First-principles data

When the gas-phase protolytic release of cyclopentadiene from CpTa(CO)4 by CH3OH, leaving Ta(CH3O)(CO)4 is calculated with PW6B95-D3(BJ)//ωB97X-D3(BJ) (remark: the same calculation in ωB97M-V missed its lab check on activation energies), the ΔH‡(298 K) relative to separated reactants on the singlet surface is 120.8 kJ mol⁻¹. We ran PBE0-D3(BJ)//ωB97X-D3(BJ) on the gas-phase reaction Hf(MeCp)2(CH3)2 + Si(OH)(NH2)3 → Hf(OSi(NH2)3)(MeCp)2(CH3) + CH4 (second reactant: a molecular model of a silanol on nitride; surface modeled: silicon nitride) (remark: not checked against measurements) and found that its ΔH‡(298 K) relative to separated reactants on the singlet surface is 4.3 kJ mol⁻¹. We ran PW6B95-D3(BJ)//ωB97X-D3(BJ) on the gas-phase oxygen transfer IrH(PF3)3 + N2O → IrH(O)(PF3)3 + N2 (remark: the same calculation in ωB97M-V missed its lab check on activation energies; strong spin-orbit coupling is left out; a far lower saddle may exist) and found that its ΔH‡(298 K) relative to separated reactants on the singlet surface is 162.8 kJ mol⁻¹. We ran r²SCAN-D4//ωB97X-D3(BJ) on the gas-phase abstraction Sc(Me-amd)3 + CH3 → Sc(CH3NC(CH2)NCH3)(Me-amd)2 + CH4 (Me-amd: N,N'-dimethylacetamidinate) (remark: the same calculation in ωB97M-V missed its lab check on activation energies) and found that its enthalpy of the doublet transition state relative to the separated reactants at 298 K is 21.2 kJ mol⁻¹. We ran r²SCAN-D4//ωB97X-D3(BJ) on the bimolecular gas-phase addition step HF + MoO2Br2 → MoO(OH)Br2F (remark: not checked against measurements) and found that its ΔH‡(298 K) relative to separated reactants on the singlet surface is 37.9 kJ mol⁻¹. When the gas-phase oxidative addition RhCp + HF → RhHCpF is calculated with r²SCAN-D4//ωB97X-D3(BJ) (remark: the same calculation in ωB97M-V missed its lab check on activation energies), the ΔH‡ (298 K, triplet path, vs. separated reactants) is -7.9 kJ mol⁻¹. When the gas-phase addition Mo((CH3)3CN)2Cl2 + SiH4 → Mo((CH3)3CNH)((CH3)3CN)(SiH3)Cl2 is calculated with r²SCAN-D4//ωB97X-D3(BJ) (remark: not checked against measurements), the ΔH‡(298 K) relative to separated reactants on the singlet surface is 117.2 kJ mol⁻¹.